When a freestanding 1.17-nm-diameter nanowire oriented along the [2$\bar{1}$$\bar{1}$0] direction of VSi$_{2}$ (vanadium silicide) (space group No. 180) (39-atom V$_{13}$Si$_{26}$ repeat unit, axial transport at 300 K, atomic-sphere projection) is calculated with r2SCAN (remark: partly reconstructed from the ideal cut; magnetic here, unlike the bulk, perhaps spuriously), the relative contribution of under-coordinated atoms to the ballistic conductance is 76.0 %.
When the band of the antisymmetric Al-Cl stretch of Cl bonded to Al (mixed with the Al-O stretch of OH bonded to Al and Si; one mode per cell) at the reacting site after the step O-SiMe3* + AlCl3 → O-AlCl2* + SiMe3Cl (earlier: SiMe3(NMe2) binds at O-H and loses NMe2 as HNMe2) on hydroxylated α-cristobalite SiO$_{2}$(101) (single silanols, 4.9 OH/nm²) (1.6 nm² surface cell) is calculated with r2SCAN+rVV10 (remark: the product may have lower forms), the avg. bond length (stretching bonds) is 2.122 angstrom and the longitudinal Cartesian force constant between the bonded atoms is 12.1 eV/Å².
We ran rev-vdW-DF2//r2SCAN+rVV10 on GaEt3 adsorbed on aminated monoclinic HfO2(001), with 3.8 bridging NH2 and 3.8 bridging OH per nm² (coverage 0.95 per nm², intact) (remark: not checked against measurements; the surface is metastable, as it has a lower form) and found that its adsorption energy (negative if bound) is -0.93 eV.
When Zn/Hf co-doped rocksalt Al$_{0.67}$Sc$_{0.33}$N with 2.08% Zn and 2.08% Hf on the cation sites (zero stress, one Al$_{30}$Sc$_{16}$HfZnN$_{48}$ special quasirandom structure (SQS)) is calculated with PBEsol (remark: the same calculation in r2SCAN+rVV10 missed its lab check), the energy referenced to the wurtzite polymorph is 33.5 meV per formula unit.
We ran one-shot HSE06 on r2SCAN+rVV10 orbitals and geometries on a free-standing ZrO$_{2}$ slab (parent phase: non-polar orthorhombic Pbcn, orientation: (100), cation layers: 6) (reference cell for hkl: 5.0 × 5.6 × 5.2 Å, O → NH substitutions per face: 1 per 29 Å²) (remark: not checked against measurements; the Pbcn crystal isn't quite a minimum; it may have no barrier to the lower form; sensitive to the arrangement of H; only metastable; the k-mesh can miss a band edge) and found that its mean electron affinity χ of the two faces, referenced to the bulk conduction band minimum is 1.12 eV.
We ran RPBE//rev-vdW-DF2 on the reaction ZrCp2Cl* + Al(CH3)3Cl* → Zr(CH3)Cp2Cl* + Al(CH3)2Cl* on Al-terminated D023-ZrAl3(110) (remark: a lower minimum lies just before the saddle; only an estimate, as no saddle converged) and found that its activation energy relative to the separately adsorbed reactants is 1.09 eV.
When atomic H_ads on the (111) face of Ir (space group No. 225) (unreconstructed stepped (332) surface, 12.5 Å wide terraces, close-packed B steps with triangular microfacets, H adsorbed in fcc hollows at the terrace center every 8.1 Å parallel to the step, each bound to 3 terrace Ir) is calculated with RPBE on rescaled PBEsol geometries (remark: not checked against measurements; a single point with large forces left, so relaxing it would change the energy), the relative energy ΔE with respect to the most favorable terrace site is 0.09 eV.
We ran optB86b-vdW on r2SCAN geometries on Al-site Ge in intermetallic Ru$_{2}$Al$_{3}$ (space group No. 139) (most stable of the symmetry-inequivalent sites) (remark: not checked against measurements) and found that its defect formation energy of dissolved Ge, chemical potentials fixed by bulk Ge and bulk Al is 0.50 eV.
We ran PBEsol ΔSCF on r2SCAN geometries on the Zn vacancy neighboring the Zn vacancy in cubic ZnSe (charge -2, atom: Se with 3 Zn at 2.38 to 2.41 Å, 2.3 Å from the defect) (remark: such values missed their lab check, which had only other elements) and found that its Se 3d core-electron binding energy shift (ΔCEBE) relative to the pristine lattice is -1.32 eV.
When an N atom (bonded to H and 2 Si, and to Si of the surface) of intact adsorbed SiMe3(NHSiMe3) on bare β-Si$_{3}$N$_{4}$ (0001) surface (adsorbed at a surface density of 0.67 × 10¹⁴ per cm²) is calculated with PBEsol ΔSCF on r2SCAN+rVV10 geometries (remark: not checked against measurements; the surface is metastable, as it has a lower form; at best metastable, as a reacted form is lower), the N 1s binding energy shift referenced to N bonded to H and 2 Si in gaseous SiMe3(NHSiMe3) is 2.00 eV.
When a Ga atom (with a share of the trapped electrons; neighbours O at 1.90, 1.92 and 1.94 Å; nearest metal In at 2.65 Å; 1.74 Å from the defect) at an O vacancy with one H 3.2 Å away (charge -1; as H on metal; the missing O was bonded to 1 In and 2 Ga; the metals nearest to the vacant site are In at 1.7 Å, Ga at 1.7 Å, Ga at 2.2 Å, Ga at 2.6 Å and Ga at 3.5 Å) in amorphous indium-gallium oxide (1:1 In:Ga) is calculated with r2SCAN (remark: not checked against measurements; a learned potential made the glass; metals trap two of the electrons, and in HSE06 such forms are almost never as stable as charge +1; includes a lasting rearrangement of the glass; without the cell's charged background, about 0.2 eV higher per unit of positive charge; with the core hole its sign may differ), the Ga 1s binding energy shift in the initial-state approximation, relative to the Ga mean in the pristine film is 0.01 eV and the initial-state gallium 1s core-electron binding energy minus that of the same atom without the defect is 0.19 eV.
We ran HSE06 on r2SCAN+rVV10 geometries on wurtzite Al$_{0.75}$Sc$_{0.25}$N in which Be replaces 8.33% of the cations and O replaces 8.33% of the anions (zero stress, one Al$_{32}$Sc$_{12}$Be$_{4}$N$_{44}$O$_{4}$ special quasirandom structure (SQS)) (remark: this method missed its lab check) and found that its theoretical band gap (counting any defect levels) is 4.8 eV.
We ran ωB97M-V/C-PCM//B3LYP-D4 on the wet-etch step in which H$_{3}$PO$_{4}$ in water breaks the Al-P bond of the AlP cluster model Al(OH)$_{2}$(H$_{2}$O)-PH$_{2}$ (3 extra explicit H2O, [etchant] = 1 M, incoming ligand coordinates to the metal first) (remark: this method missed its lab check; the metal has fewer neighbors than in many solids, so may react far more easily than its film; the metal may hold too few waters; ωB97M-V's barriers on metals are below measured ones) and found that its ΔG‡ at 25 °C (maximum rise in G from the reactants or any prior minimum) is 34.5 kJ/mol and its log₁₀(k$_{TST}$/s⁻¹) per bond (25 °C, [etchant] = 1 M) is 6.7.
We ran r2SCAN+rVV10 on the ligand transfer F* + HfCl4 → Cl* + HfFCl3, which hands Cl to a top Li atom (originally bonded to 5 F) on (100) LiF surface (1.18 nm² supercell) (remark: not checked against measurements) and found that its reactant adsorption energy before reaction (negative means binding) is -1.00 eV and its reaction energy from the separated reactants to the separated products is 0.10 eV.
We ran r2SCAN+rVV10//rev-vdW-DF2 on MoHCp(CO)3 adsorbed on Mo(110) precovered with 9.1 CO per nm² (1.75 nm² cell) (remark: the same calculation in rev-vdW-DF2 missed its lab check on clean surfaces) and found that its adsorption energy E$_{ads}$ (negative = bound) is -4.59 eV.
We ran r2SCAN+rVV10 on the band of the W-O stretch of O bonded to Mo and W (mixed with the Mo-O stretch of O bonded to Mo and W; one mode per cell) at the reacting site before the step MoO2Cl* → MoO2* + Cl* (earlier: MoO2Cl2 dissociates at its bond to Cl) on clean W(110) (1.1 nm² surface cell) (remark: not checked against measurements; other bonds also changed, which the equation doesn't show) and found that its IR intensity per cell from the dynamic dipole normal to the surface is 11 km/mol.
We ran TASK on a Ga vacancy near the interface of SiO2 on the polar faces of Al0.25Ga0.75N (5.8 Å into the Al0.25Ga0.75N from interface 1, the metal face, (0001), of Al0.25Ga0.75N against SiO2, at a site bonded to 4 N) (remark: one site in one model; the defect moves or rebonds away from this site; includes a wider rearrangement of the stack; not converged with the cell's size; an unsure charge correction; the same calculation in HSE06 missed its lab check) and found that its spacing of the (q/q−1) and (q+1/q) charge transition levels, U_eff = ε(q/q−1) − ε(q+1/q), at q = +3 is 1.47 eV.
We ran DD-r2SCAN on Mn on Ga's site in zinc-blende GaP (space group F-43m) (net spin 4 μB at charge 0 and 5 μB at charge -1) (remark: such values missed their lab check) and found that its PL band width W(0 K) for electron capture by the 0 state is 0.12 eV and its luminescence band width at 0 K for capture of a hole by the defect with charge -1 is 0.11 eV.
When the gas-phase dissociation Co(acac)(C4H6)⁻ → Co(C4H6) + acac⁻ (acac: acetylacetonato, ligand: butadiene) is calculated with ωB97M-V//ωB97X-D3(BJ) (remark: not checked against measurements; a ground state's spin is unsure), the ΔE of dissociation at 0 K is 2.22 eV.
When the reaction Si3H8* → SiH3SiH2SiH2* + H* on Si-terminated Mo3Si(110) precovered with 5.9 I per nm² (1.35 nm² cell) is calculated with RPBE//rev-vdW-DF2 (remark: the barrier may be far too high, as the top wasn't joined to the reactant; getting through the layer probably has a higher barrier; no saddle, as the path falls straight to the products), the height of the proposed path's energy maximum above the individually adsorbed products is 0.41 eV and the E$_{max}$ of the proposed path vs. gas-phase reactant is 1.89 eV.
When an O vacancy near the interface of amorphous ZrO2 on amorphous Al2O3 (0.6 Å into the amorphous ZrO2 from interface 1, at a site bonded to 3 Zr) is calculated with r2SCAN (remark: one site in one model; not converged with the cell's size; a lower structure may be missing; the same calculation in HSE06 missed its lab check), the spacing of the (q/q−1) and (q+1/q) charge transition levels, U_eff = ε(q/q−1) − ε(q+1/q), at q = +1 is 0.06 eV.
When an O atom (bonded to 1 In and 2 Ga; 3.06 Å from the defect) at an O vacancy holding one H (charge -1; as H on metal; the missing O was bonded to 2 In and 1 Ga; nearest metals In at 1.6 Å, Ga at 1.8 Å, In at 2.5 Å, Ga at 3.1 Å and Ga at 3.3 Å) in amorphous indium-gallium oxide (1:2 In:Ga) is calculated with r2SCAN (remark: not checked against measurements; a learned potential made the glass; metals trap two of the electrons, and in HSE06 such forms are almost never as stable as charge +1; without the cell's charged background, about 0.2 eV higher per unit of positive charge; with the core hole its sign may differ), the O 1s binding energy shift in the initial-state approximation, relative to the O mean in the pristine film is 0.23 eV and the initial-state oxygen 1s core-electron binding energy minus that of the same atom without the defect is 0.04 eV.
When dissociation of adsorbed MoO$_{2}$ into MoO* and O* on Si-terminated Mo$_{5}$Si$_{3}$(110) is calculated with optB88-vdW//rev-vdW-DF2 (remark: the same calculation in rev-vdW-DF2 missed its lab check; the saddle has no imaginary mode on a rigid slab), the E$_{TS}$ − E$_{IS}$, with the adsorbed reactant as initial state is 0.32 eV.
When dissociation of adsorbed HN(CH$_{3}$)$_{2}$ into N(CH$_{3}$)$_{2}$* and H* on Al-terminated NiAl(100) is calculated with harmonic transition-state theory on rev-vdW-DF2 (remark: this method missed its lab check on barriers), the log10 k$_{fwd}$ (s⁻¹) at 200 °C is 7.9, the log10 k$_{fwd}$ (s⁻¹) at 300 °C is 8.9, the log10 k$_{fwd}$ (s⁻¹) at 400 °C is 9.6, the log10 of the reverse reaction rate per site in s⁻¹ at unit coverages and 300 °C is 2.3 and the log10 of the reaction probability per gas-surface collision at 300 °C is 0.0.